Simulation summary

FePt6Zn (P4/mmm) was studied in DFT-r2SCAN, where its states at the Fermi level per eV per atom of its element (Fe 3d) equals 0.45, its states at the Fermi level per eV per atom of its element (Pt 5d) equals 0.79 and its states at the Fermi level per eV per atom of its element (Zn 3d) equals 0.012.
Sc3NiGe2 (Pnma) was studied in DFT-r2SCAN, where its states at the Fermi level per eV per atom of its element (Sc 3d) equals 0.64, its states at the Fermi level per eV per atom of its element (Ni 3d) equals 0.32, its states at the Fermi level per eV per atom of its element (Ge 4s) equals 0.007 and its states at the Fermi level per eV per atom of its element (Ge 4p) equals 0.19.
Within DFT-r2SCAN, V2Co3Ir3 (Pmmm) is found to have a states at the Fermi level per eV per atom of its element (V 3d) of 0.44, a states at the Fermi level per eV per atom of its element (Co 3d) of 0.53 and a states at the Fermi level per eV per atom of its element (Ir 5d) of 0.33.
AgSn2SeS3 (R-3m) was studied in r2SCAN+rVV10, where its states at the Fermi level per eV per atom of its element (Ag 4d) equals 0.085, its states at the Fermi level per eV per atom of its element (Sn 5s) equals 0.49, its states at the Fermi level per eV per atom of its element (Sn 5p) equals 0.029, its states at the Fermi level per eV per atom of its element (Se 4p) equals 0.25 and its states at the Fermi level per eV per atom of its element (S 3p) equals 0.47.
YFeBN (P4/nmm) was studied in DFT-r2SCAN, where its states at the Fermi level per eV per atom of its element (Y 4d) equals 0.30, its states at the Fermi level per eV per atom of its element (Fe 3d) equals 0.63, its states at the Fermi level per eV per atom of its element (B 2p) equals 0.38 and its states at the Fermi level per eV per atom of its element (N 2p) equals 0.18.
Within r2SCAN+rVV10, Sr2Rh3AgBi4 (P-4m2) is found to have a states at the Fermi level per eV per atom of its element (Sr 4d) of 0.44, a states at the Fermi level per eV per atom of its element (Rh 4d) of 0.93, a states at the Fermi level per eV per atom of its element (Ag 4d) of 0.10, a states at the Fermi level per eV per atom of its element (Bi 6s) of 0.071 and a states at the Fermi level per eV per atom of its element (Bi 6p) of 0.54.
Within DFT-r2SCAN, ScRu4ZnGa2 (P4/mmm) is found to have a states at the Fermi level per eV per atom of its element (Sc 3d) of 0.29, a states at the Fermi level per eV per atom of its element (Ru 4d) of 1.23, a states at the Fermi level per eV per atom of its element (Zn 3d) of 0.058, a states at the Fermi level per eV per atom of its element (Ga 4s) of 0.048 and a states at the Fermi level per eV per atom of its element (Ga 4p) of 0.20.
Within DFT-r2SCAN, Mg2Ru2In (Cmmm) is found to have a states at the Fermi level per eV per atom of its element (Ru 4d) of 0.63, a states at the Fermi level per eV per atom of its element (In 5s) of 0.008 and a states at the Fermi level per eV per atom of its element (In 5p) of 0.15.
Ru2RhAl3 (P4/mmm) was studied in DFT-r2SCAN, where its states at the Fermi level per eV per atom of its element (Ru 4d) equals 1.33, its states at the Fermi level per eV per atom of its element (Rh 4d) equals 0.39 and its states at the Fermi level per eV per atom of its element (Al 3p) equals 0.14.
Sr4Ta3O10 (I4/mmm) was studied in DFT-r2SCAN, where its states at the Fermi level per eV per atom of its element (Sr 4d) equals 0.10, its states at the Fermi level per eV per atom of its element (Ta 5d) equals 0.96 and its states at the Fermi level per eV per atom of its element (O 2p) equals 0.050.
CaAl (Cmcm) was studied in DFT-r2SCAN, where its states at the Fermi level per eV per atom of its element (Ca 3d) equals 0.55 and its states at the Fermi level per eV per atom of its element (Al 3p) equals 0.51.
Within r2SCAN+rVV10, Sr11CaSb9 (Iba2) is found to have a states at the Fermi level per eV per atom of its element (Sr 4d) of 0.13, a states at the Fermi level per eV per atom of its element (Ca 3d) of 0.20, a states at the Fermi level per eV per atom of its element (Sb 5s) of 0.010 and a states at the Fermi level per eV per atom of its element (Sb 5p) of 0.58.
Within DFT-r2SCAN, Ca2Cu5Zn4 (Fmmm) is found to have a states at the Fermi level per eV per atom of its element (Ca 3d) of 0.49, a states at the Fermi level per eV per atom of its element (Cu 3d) of 0.098 and a states at the Fermi level per eV per atom of its element (Zn 3d) of 0.008.
Ni2AlO4 (Imma) was studied in r2SCAN+U, where its states at the Fermi level per eV per atom of its element (Ni 3d) equals 0.23, its states at the Fermi level per eV per atom of its element (Al 3p) equals 0.008 and its states at the Fermi level per eV per atom of its element (O 2p) equals 0.17.
MgZr2Au2 (P4/mbm) was studied in DFT-r2SCAN, where its states at the Fermi level per eV per atom of its element (Zr 4d) equals 1.12 and its states at the Fermi level per eV per atom of its element (Au 5d) equals 0.10.
Within DFT-r2SCAN, InTi4N2S (P-6m2) is found to have a states at the Fermi level per eV per atom of its element (In 5s) of 0.026, a states at the Fermi level per eV per atom of its element (In 5p) of 0.19, a states at the Fermi level per eV per atom of its element (Ti 3d) of 0.91, a states at the Fermi level per eV per atom of its element (N 2p) of 0.054 and a states at the Fermi level per eV per atom of its element (S 3p) of 0.065.
Within DFT-r2SCAN, TaCu2Au3 (P4/mmm) is found to have a states at the Fermi level per eV per atom of its element (Ta 5d) of 1.24, a states at the Fermi level per eV per atom of its element (Cu 3d) of 0.11 and a states at the Fermi level per eV per atom of its element (Au 5d) of 0.14.
Ni2PtZn (P4/mmm) was studied in DFT-r2SCAN, where its states at the Fermi level per eV per atom of its element (Ni 3d) equals 0.81, its states at the Fermi level per eV per atom of its element (Pt 5d) equals 0.30 and its states at the Fermi level per eV per atom of its element (Zn 3d) equals 0.019.
Sr8Mn2FeN8 (C2/m) was studied in DFT-r2SCAN, where its states at the Fermi level per eV per atom of its element (Sr 4d) equals 0.049, its states at the Fermi level per eV per atom of its element (Mn 3d) equals 0.88, its states at the Fermi level per eV per atom of its element (Fe 3d) equals 0.051 and its states at the Fermi level per eV per atom of its element (N 2p) equals 0.21.
Within DFT-r2SCAN, La2YPt4Ge3 (P-4m2) is found to have a states at the Fermi level per eV per atom of its element (La 5d) of 0.85, a states at the Fermi level per eV per atom of its element (La 4f) of 0.13, a states at the Fermi level per eV per atom of its element (Y 4d) of 0.73, a states at the Fermi level per eV per atom of its element (Pt 5d) of 0.40, a states at the Fermi level per eV per atom of its element (Ge 4s) of 0.053 and a states at the Fermi level per eV per atom of its element (Ge 4p) of 0.55.
Cu4AuGe (Imma) was studied in DFT-r2SCAN, where its states at the Fermi level per eV per atom of its element (Cu 3d) equals 0.11, its states at the Fermi level per eV per atom of its element (Au 5d) equals 0.089, its states at the Fermi level per eV per atom of its element (Ge 4s) equals 0.11 and its states at the Fermi level per eV per atom of its element (Ge 4p) equals 0.41.
Within DFT-r2SCAN, Ca3Ni4Al2 (C2/m) is found to have a states at the Fermi level per eV per atom of its element (Ca 3d) of 0.28, a states at the Fermi level per eV per atom of its element (Ni 3d) of 0.49 and a states at the Fermi level per eV per atom of its element (Al 3p) of 0.68.
Within DFT-r2SCAN, La2Pt4Ga3P (P-4m2) is found to have a states at the Fermi level per eV per atom of its element (La 5d) of 0.79, a states at the Fermi level per eV per atom of its element (La 4f) of 0.081, a states at the Fermi level per eV per atom of its element (Pt 5d) of 0.34, a states at the Fermi level per eV per atom of its element (Ga 4s) of 0.051, a states at the Fermi level per eV per atom of its element (Ga 4p) of 0.53 and a states at the Fermi level per eV per atom of its element (P 3p) of 0.16.
Ba2BiZnS5 (Cmc2_1) was studied in r2SCAN+rVV10, where its states at the Fermi level per eV per atom of its element (Ba 5d) equals 0.087, its states at the Fermi level per eV per atom of its element (Bi 6s) equals 0.51, its states at the Fermi level per eV per atom of its element (Bi 6p) equals 0.037, its states at the Fermi level per eV per atom of its element (Zn 3d) equals 0.063 and its states at the Fermi level per eV per atom of its element (S 3p) equals 0.83.